Computed values

We ran PET-OMAD-S (machine-learned potential) on rutile-type silicon(IV) oxide (uniaxial strain ε = -1% along [100]) and found that its energy relative to the unstrained cell is 0.713 meV/atom and its uniaxial stress, positive in tension is -3.112 GPa.
We ran MS2 on HfNiGe [F-43m] and found that its mean electron mass is 0.61 electron masses.
We ran GGA-PBEsol on Ca2N2Zn [I4/mmm] and found that its shear modulus (Hill average) is 47.84 GPa, its Young's modulus (Hill average) is 121.4 GPa, its elastic constant C11 is 159.6 GPa, its elastic constant C12 is 35.33 GPa, its elastic constant C13 is 43.93 GPa and its elastic constant C33 is 238.4 GPa.
When fluorite-type Ga2Pt [Fm-3m] (+2.25% shear, axes [110] and [001]) is calculated with GGA-PBE, the lowest optical phonon at the zone centre (negative if imaginary) is 153.1 cm⁻¹.
We ran GGA-PBEsol on defect chalcopyrite Al2HgTe4 and found that its energy of formation is -0.34 eV per atom.
When L12 Cu3Pd [Pm-3m] (+1.6% isotropic strain within the (001) plane) is calculated with MEAM (force field), the energy relative to the unstrained cell is 2.350 meV/atom and the mean in-plane stress, positive in tension is 1.885 GPa.
We ran LDA on AsBeLi [P4/nmm] and found that its energy of formation is -0.52 eV per atom.
We ran GGA-PBEsol on inverse perovskite InLa3N and found that its density of states within about 0.2 eV of the Fermi level is 0.521 states/eV per atom, its shear modulus (Hill average) is 45.29 GPa, its Young's modulus (Hill average) is 112.3 GPa, its elastic constant C11 is 142.4 GPa, its elastic constant C12 is 36.83 GPa and its elastic constant C44 is 40.88 GPa.
When zincblende aluminum monophosphide [F-43m] (+1% isotropic strain within the (001) plane) is calculated with GGA-PBE, the hole mass (harmonic mean over directions) is 0.350 m_e.
We ran GGA-PBEsol on c-boron nitride (pressurized to 16 GPa) and found that its lattice constant a is 3.561 Å, its density is 3.650 g/cm³, its mean distance to the nearest neighbour is 1.542 Å, its shortest distance from N to its first shell of neighbours is 1.542 Å, its longest distance from N to its first shell of neighbours is 1.542 Å and its change in volume is -3.792 %. In experiments on BN (cubic, F-43m) at ambient pressure, the density is 3.5 g/cm³ (approximate). In experiments on BN (zincblende, F-43m) at ambient pressure, a = 3.615 Å (298 K).
We ran r2SCAN+D3(BJ) on BGa3P4 [P-43m] and found that its energy of formation is -0.36 eV per atom.
When chalcopyrite zinc germanium diphosphide is calculated with GGA-PBEsol, the lattice constant a is 5.426 Å, the lattice constant c is 10.71 Å, the density is 4.213 g/cm³ and the mean distance to the nearest neighbour is 2.336 Å. When ZnGeP2 (I-42d) is measured, a = 5.465, c = 10.771 Å (chalcopyrite, 298 K) and the density is 4.17 g/cm³ (chalcopyrite).